Calculated properties

We ran r2SCAN meta-GGA on tetragonal B4NiY in I4/mmm and found that its formation energy per atom is -0.64 eV/atom.
When rhombohedral LaNaSe2 in R-3m is calculated with HSE06 hybrid DFT, the formation energy per atom is -1.96 eV/atom.